Computed values

| Formula | Symmetry | Case | Theory | Remark | in-plane (⟂ c) effective diffusion activation energy at 300 °C, Ca vacancy mechanism, including formation and migration terms [eV] | in-plane (⟂ c) effective diffusion activation energy at 300 °C, Si vacancy mechanism, including formation and migration terms [eV] | in-plane (⟂ c) effective diffusion activation energy at 300 °C, divacancy mechanism, including formation and migration terms [eV] | Q_eff (E_f + Em) for diffusion via Ca interstitials, ⊥ c, 300 °C [eV] | Q_eff (E_f + Em) for diffusion via Si interstitials, ⊥ c, 300 °C [eV] |
|---|---|---|---|---|---|---|---|---|---|
| calcium disilicide | #166 | 0.2 at.% excess Si | PBEsol + dilute-defect thermodynamics | the same calculation in r2SCAN missed its lab check on diffusion in compounds | 1.33 | 1.55 | 2.37 | 5.05 | 1.41 |